{"formula": "CrAl₂", "sg": "I4₁/amd", "xc": "PBEsol", "E_form [eV/atom]": -0.02}
{"formula": "In2Al2N3P", "sg": "Pm", "case": "under -2.4% of biaxial strain in the (001) plane (on the ordered crystal's own axes)", "xc": "PBEsol", "a-axis length [Å]": 5.666, "lattice parameter b [Å]": 3.344, "c-axis length [Å]": 6.144}
{"formula": "Hf6FeGe2", "sg": "P31m", "case": "neutral N interstitial, 27-atom cell", "xc": "r²SCAN", "maximum atomic displacement in the host lattice [Å]": 0.719}
{"formula": "WTiSn₂S₈", "sg": "C2/m", "xc": "vdW-DF3-opt1", "electronic DOS in a window of about ±0.4 eV centered on the Fermi energy [states/eV per atom]": 0.424}
{"formula": "Sc₅RuAu₄", "sg": "P4/mmm", "case": "(110) face, 9.3 Å film", "xc": "SevenNet-l3i5 (machine-learned potential)", "E_surf [J/m^2]": 0.90}
{"formula": "Nb₂Co₂GaSb", "sg": "I4̄2d", "case": "(110) face, 8.2 Å film", "xc": "r²SCAN", "mean distance to the closest neighbouring atom [Å]": 2.410, "slab thickness between the outermost nuclei [Å]": 6.781, "minimum nearest-neighbour distance [Å]": 2.352}
{"formula": "Sr₃CoC₃P₃", "sg": "P6₃/m", "xc": "r2SCAN50", "atomic volume [A^3/atom]": 22.6}
{"formula": "La₃CuO₆", "sg": "P2/m", "case": "(110) face, 12.6 Å film", "xc": "r²SCAN", "electron affinity χ [eV]": 4.35}